We ran r2SCAN+rVV10 on the (011) face of Ba3Mn2As2Te2 (Pnma, orthorhombic) and found that its surface energy per unit area is 0.65 J/m².
When Mg3SnP2Se2 (P3m1, trigonal) is calculated with r2SCAN+rVV10, the magnetization M is 0.00 μB/atom.
When Ta2CuB2 (P4/mbm) is calculated with DFT (r2SCAN), the volume is 11.3 Å3/atom.
When Nb2SeO6 (P-1) is calculated with r2SCAN+rVV10, the calculated bandgap energy is 0.63 eV.
We ran DFT (r2SCAN) on CoAl2Ge (C2/m, monoclinic) (nonmagnetic calculation) and found that its formation energy from the elements is -0.14 eV/atom.
When Sc3Ni5Cu7Cd3 (Amm2, orthorhombic) is calculated with r2SCAN+rVV10, the volume is 14.6 Å3/atom.
We ran r2SCAN+rVV10 on ScInSe3 (P21/m, monoclinic) and found that its volume is 26.1 Å3/atom.
When Li2InAlTe4 (Pc, monoclinic) is calculated with r2SCAN+rVV10, the magnetization M is 0.00 μB/atom.
We ran r2SCAN+rVV10 on Co3MnSe4 (I4/mmm, tetragonal) and found that its volume is 17.7 Å3/atom.
When the (0001) surface of Tl2S (P63/mmc) is calculated with r2SCAN+rVV10, the surface energy per unit area is 0.15 J/m².
When Cu6ZnSn (P21/m) is calculated with DFT (r2SCAN), the magnetization M is 0.00 μB/atom.
We ran DFT (r2SCAN) on Na2AlBO4 (P21/c, monoclinic) and found that its mass density is 2.91 g/cm3 and its crystal binding energy relative to isolated atoms is 5.45 eV/atom.
When silver(II) fluoride (Cmce, orthorhombic) is calculated with UppASD on a fit to orders in HSE06, the antiferromagnetic ordering temperature T_N taken for the spin dynamics is 282 K.
When Ti3SiO6 (P21/m, monoclinic) is calculated with r2SCAN+U, the formation energy from the elements is -3.05 eV/atom.
We ran r2SCAN+U on CsMo2Br6Cl (I41/amd, tetragonal) and found that its compression modulus is 19 GPa.
We ran DFT (r2SCAN) on the (0001) face of hexagonal-diamond germanium (P63/mmc, hexagonal) and found that its WF is 4.81 eV. Experimentally, Ge (diamond, Fd-3m) has a work function of 5 eV.